Simulation summary

At the PBEsol+D3 level, Al2AsBi in P3m1, #156 shows a calculated electronic band gap of 0.0 eV.
According to PBE0@PBE, GeSiO4 in Cmmm (+1.5% uniaxial strain along [100]) has a calculated electronic band gap of 5.7 eV.